Computed values

Compound  Space group  System  Method  Remark  Result  measured
MgV2Ru3  P-3m1  -  r2SCAN  -  formation energy per atom -0.33 eV atom⁻¹  -
Mg3ZnTe4  P-43m  (1 1 0) face  r2SCAN+rVV10  -  electron affinity at the semilocal level 3.55 eV; VBM depth below vacuum (semi-local functional) 5.95 eV  -
La3RuGe3  C2/m  (2 0 -1) face  r2SCAN  on (20−1), C next to La, H to La and Ru  dissociation barrier of adsorbed CH4 (r2SCAN) 0.83 eV; Ea(CH4(g) dissociative adsorption, r2SCAN) 0.672 eV; r2SCAN dissociative adsorption energy of CH4 (adjacent fragments) -0.07 eV; TS energy for CH4 bond scission calculated with the r2SCAN meta-GGA 0.67 eV  -
CuZn2InS4  Pmn2_1  -  r2SCAN  -  magnetization M 0.00 Bohr magnetons per atom  -
gallium niobate  C2/m  -  r2SCAN  -  mass density 5.03 g/cc; decomposition energy ΔEd (compound minus competing phases) -11 meV per atom; E_coh 5.97 eV atom⁻¹  -
ZnScGaO4  R3m  (0001) face  r2SCAN  -  surface energy per unit area 1.64 J m⁻²  -
Y4In2O  I4/mmm  (0 0 1) face  r2SCAN+rVV10  -  ionization potential (IP) 3.33 eV  -
Ag3PO4  P-43n  temperature: 300  self-consistent phonons (a learned potential corrected by r2SCAN, on DFT's structure as the potential relaxed it when warm)  -  σ^A (300 K, SCPH, r2SCAN-corrected MLIP, no zero-point motion) 0.30  -
Ca2Cu3O5  Cmmm  (1 1 1) face  r2SCAN+rVV10  may be polar  surface energy per unit area 1.30 J m⁻²  -
Nb2NiP  P2_1/m  (1 0 0) face, spin polarisation off  r2SCAN  -  surface energy per unit area 2.31 J m⁻²  -
Bi4Te3Se3  R3m  start: r²SCAN  G₀W₀@r2SCAN  -  minimum direct G0W0 band gap (r2SCAN starting point) 0.68 eV; Eg,dir − Eg (G0W0 on r2SCAN) 0.00 eV  -
L12 scandium trialuminide  -  -  r2SCAN  -  K0 94 GPa  bulk modulus = 99 GPa (L1_2, 298 K)
BaHf4Se8  R-3m  -  r2SCAN  -  formation energy per atom -1.67 eV atom⁻¹  -
beta-zinc tetraborate  -  (1 1 0) face  r2SCAN  -  surface energy per unit area 0.63 J m⁻²  -
Cr3Si-type Ti3Pt  -  -  r2SCAN  the magnetic order is undecided  magnetization M 0.12 Bohr magnetons per atom  -
Sr7ZnAl12O24Se2  R3m  (11-20) face  r2SCAN  perhaps lowered by a distortion  surface energy per unit area 1.51 J m⁻²  -
BaCa6O(PO4)4  R-3m  H interstitial  r2SCAN, against HSE06's band edges  -  EC − ED 2.06 eV; deepest defect level measured from the nearest band edge 2.06 eV; energy of the defect's acceptor level (E_VBM = 0) 4.00 eV; formation energy of H_i⁺ at the VBM relative to H2 gas -2.26 eV  -
Ti2CN  R-3m  F interstitial  PBEsol  -  Eb of one added F atom -2.20 eV; change in cell volume induced by one extra fluorine atom 12.2 Å^3; ΔM_tot of the cell on adding one F atom 0.00 Bohr magnetons  -
Cu2HgSnSe2S2  C2  interstitial Ag  the study of a defect (r2SCAN, against HSE06's band edges)  -  E_f(defect) at EF = (EV + EC)/2 for the most favorable chemical potentials 0.89 eV; formation energy of the interstitial with the Fermi level at midgap, referenced to the pure element 0.89 eV  -
sodium thallide  P6_3/mmc  -  optB86b-vdW  -  formation energy per atom -0.06 eV atom⁻¹  NaTl (Fd-3m): formation enthalpy = -9 kcal/mol (298 K)
VSbO5  C2/c  neutral V vacancy, V-rich  r2SCAN+U  -  formation enthalpy 11.70 eV  -
Ba3Ge2B6O16  P-1  (1 2 1) face  r2SCAN  -  surface energy per unit area 0.74 J m⁻²  -
Rb3Ge4  P-4  (1 0 0) face  r2SCAN  perhaps lowered by a distortion  surface energy per unit area 0.16 J m⁻²  -
Ti2P  P-62m  (11-21) face  RPBE  -  RPBE molecular adsorption energy of H2O -0.86 eV  -